DFT results

r²SCAN gives Sn6Cu4AuCo (P-3m1) (at 10 GPa) a DOS within ~0.4 eV of E_F of 0.359 states/eV per atom.